At the HSE12s level, Sn6V6Y in P6/mmm shows a density of states within about 0.4 eV of the Fermi level of 0.415 states/eV per atom.
At the AM05 level, In5CdPd2 in Amm2 shows a density of states within about 0.4 eV of the Fermi level of 0.357 states/eV per atom.
According to DFT (PBEsol), a lead-on-tin substitution (Pb_Sn) in SnMn4Sb3 in P-6m2 (1 in every 4 substituted) has a density of states within about 0.4 eV of the Fermi level of 0.769 states/eV per atom, a spin polarisation near the Fermi level of -29.50 %, a net spin moment of the cell of 45.17 μB and a largest spin moment on one atom of 2.959 μB.
At the r²SCAN+SOC level, a neutral gold antisite on the indium site (Au_In) in InAu3Sc2 in P-3m1 (calculated in a cell of 36 atoms) shows a density of states within about 0.4 eV of the Fermi level of 0.480 states/eV per atom.
At the r2SCAN meta-GGA level, a tungsten-on-technetium substitution (W_Tc) in technetium tribromide in Pmmn (25% W-doped) shows a density of states within about 0.4 eV of the Fermi level of 0.769 states/eV per atom.
According to r2SCAN meta-GGA, N substituting for S in famatinite Cu3SbS4 in I-42m (25% N) has a density of states within about 0.4 eV of the Fermi level of 0.502 states/eV per atom.
According to HSE06 hybrid DFT, a silver-on-copper substitution (Ag_Cu) in CuNi3O in Pm-3m (1 in every 8 substituted) (remark: doubtful: the cell isn't fully relaxed) has a density of states within about 0.4 eV of the Fermi level of 0.454 states/eV per atom.
According to r2SCAN meta-GGA, the neutral aluminum vacancy (V_Al) in AlPd5Pt2 in Pbam (calculated in a cell of 32 atoms) has a density of states within about 0.4 eV of the Fermi level of 1.070 states/eV per atom.
At the HSE06 hybrid DFT level, a sulfur-on-oxygen substitution (S_O) in anti-CdI2-type dititanium oxide in P-3m1 (1 in every 9 substituted) shows a density of states within about 0.4 eV of the Fermi level of 0.266 states/eV per atom.
At the r2SCAN meta-GGA level, the neutral platinum vacancy (V_Pt) (site 3 of 3) in PdPt5 in P4/mmm (calculated in a cell of 24 atoms) shows a density of states within about 0.4 eV of the Fermi level of 1.443 states/eV per atom.
According to rev-vdW-DF2, the neutral sulfur vacancy (V_S) (site 1 of 10) in MoNb4S10 in R3m (calculated in a cell of 45 atoms) has a density of states within about 0.4 eV of the Fermi level of 0.558 states/eV per atom.
According to r²SCAN+rVV10, a niobium-on-platinum substitution (Nb_Pt) in Pt2SnTiSe8 in P-1 (1 in every 4 substituted) has a density of states within about 0.4 eV of the Fermi level of 0.212 states/eV per atom.
According to HSE06 hybrid DFT, Ga4Pt6La in P-6m2 has a density of states within about 0.4 eV of the Fermi level of 0.341 states/eV per atom.
At the rVV10 level, NbTaTi10 in C2/m shows a density of states within about 0.4 eV of the Fermi level of 1.605 states/eV per atom.
At the DFT (PBEsol) level, Ru2TaHf in Fm-3m shows a density of states within about 0.4 eV of the Fermi level of 0.925 states/eV per atom.
At the r2SCAN meta-GGA level, Ga4N2AsSb in P-4m2 (remark: doubtful) shows a density of states within about 0.4 eV of the Fermi level of 0.173 states/eV per atom.
According to HSEsol, a neutral Mg vacancy (next to 8 Ca and 6 Mg) in Ca3Mg2Al in P2/m (48-atom cell) has a density of states within about 0.4 eV of the Fermi level of 0.572 states/eV per atom.
At the DFT-LDA level, the neutral tin vacancy (V_Sn) in Sn2AgPd9 in P4/mmm (calculated in a cell of 24 atoms) shows a density of states within about 0.4 eV of the Fermi level of 0.917 states/eV per atom.
According to r2SCAN meta-GGA, Ti3TaCo8 in R3m (remark: doubtful) has a density of states within about 0.4 eV of the Fermi level of 1.158 states/eV per atom, a spin polarisation near the Fermi level of -18.48 % and a largest spin moment on one atom of 1.517 μB.
According to optB88-vdW, Ag5Ti in P4/mmm has a density of states within about 0.4 eV of the Fermi level of 0.654 states/eV per atom.
At the HSE06 hybrid DFT level, a ruthenium-on-niobium substitution (Ru_Nb) in Nb4O5 in P42/nmc (1 in every 16 substituted) shows a density of states within about 0.4 eV of the Fermi level of 0.141 states/eV per atom.
According to r2SCAN meta-GGA, a lithium-on-gold substitution (Li_Au) in Ga3AuSc4 in P4/mmm (1 in every 4 substituted) has a density of states within about 0.4 eV of the Fermi level of 0.563 states/eV per atom.
At the SOGGA level, a neutral hydrogen interstitial (H_i) in GaZn3O4 in I-42m (calculated in a cell of 32 atoms) shows a density of states within about 0.4 eV of the Fermi level of 0.094 states/eV per atom.
At the DFT (PBEsol) level, a lithium-on-zinc substitution (Li_Zn) in Zn4CuIr3 in I4/mmm (25% Li-doped) shows a density of states within about 0.4 eV of the Fermi level of 0.576 states/eV per atom.
At the SCAN+rVV10 level, a neutral Sb vacancy (next to 10 Hf) in Hf10PtSb5 in C2 (32-atom cell) shows a density of states within about 0.4 eV of the Fermi level of 0.715 states/eV per atom.
According to DFT (PBEsol), a manganese-on-iron substitution (Mn_Fe) in Fe2RuSr3O9 in P-3m1 (1 in every 6 substituted) has a density of states within about 0.4 eV of the Fermi level of 0.420 states/eV per atom, a spin polarisation near the Fermi level of 30.55 %, a net spin moment of the cell of 28.79 μB and a largest spin moment on one atom of 3.095 μB.
At the r2SCAN meta-GGA level, a tantalum-on-zirconium substitution (Ta_Zr) (site 2 of 3) in Ti2Zr5N7 in I4/mmm (20% Ta-doped) shows a density of states within about 0.4 eV of the Fermi level of 0.407 states/eV per atom.
At the r²SCAN+SOC level, Zr substituting for Y (site 1 of 2) in Y6PAs5 in C2/m (1 in 18) (remark: doubtful) shows a density of states within about 0.4 eV of the Fermi level of 0.126 states/eV per atom.
According to DFT (PBEsol), a zirconium-on-copper substitution (Zr_Cu) in dicalcium cuprate in Immm (20% Zr-doped) has a density of states within about 0.4 eV of the Fermi level of 0.250 states/eV per atom.
At the DFT (PBEsol) level, Ni3PtCo2 in Amm2 shows a density of states within about 0.4 eV of the Fermi level of 1.209 states/eV per atom, a spin polarisation near the Fermi level of -64.70 % and a largest spin moment on one atom of 1.836 μB.
At the HSE06 hybrid DFT level, a neutral Si vacancy (next to 3 Ge and 1 Si) in Sn5Ge4Si3 in Cm (36-atom cell) shows a density of states within about 0.4 eV of the Fermi level of 0.124 states/eV per atom.
At the DFT (PBEsol) level, the neutral ruthenium vacancy (V_Ru) in K2PtCl6-type RuK2Br6 (calculated in a cell of 36 atoms) shows a density of states within about 0.4 eV of the Fermi level of 0.756 states/eV per atom, a spin polarisation near the Fermi level of -44.59 %, a net spin moment of the cell of 9.974 μB and a largest spin moment on one atom of 1.519 μB.